Computed values

Compound & Space group & System & Theory & Remark & Result \\
\hline
Si & #227 & F interstitial at the perfect 60° dislocation, Burgers vector 1/2⟨110⟩, line along ⟨110⟩, glide plane (111), core structure: glide set, with a 5/7 ring and its core atoms paired along the line, one defect per 15.4 Å of line & r2SCAN & this method missed its lab check & binding energy to the dislocation in charge state -1 (positive = attractive) 1.42 eV \\
SiC & #186 & N_i at the Si-terminated core of the 90° Shockley partial of a basal-plane dislocation, 4H polytype, Burgers vector 1/3⟨1-100⟩, line along ⟨11-20⟩, glide plane (0001), core structure: glide set, with the double-period reconstruction, one defect per 12.3 Å of line & HSE06 on r2SCAN geometries & the same calculation in r2SCAN missed its lab check in Si & dislocation binding energy with the Fermi level at the middle of the band gap, positive if attractive, defect charge 0 in the bulk and +1 at the dislocation core 3.31 eV; binding energy to the dislocation in charge state +1 (positive = attractive) 3.93 eV; binding energy to the dislocation in charge state -1 (positive = attractive) 2.96 eV \\
GaAs & F-43m & Ni on Ga's site at the As core of the 30° Shockley partial, Burgers vector 1/6⟨112⟩, line along ⟨110⟩, glide plane (111), core structure: glide set, with its core atoms paired along the line, one defect per 16.0 Å of line & HSE06 on r2SCAN geometries & the same calculation in r2SCAN missed its lab check in Si; includes the potential of a charged line, which depends on the cell & binding energy to the dislocation in charge state -1 (positive = attractive) 0.64 eV \\